r²SCAN+SOC run on tetragonal intermetallic La5AgIn4 (110) [P4/mmm], 7.8 Å film finished: vacuum work function = 3.08 eV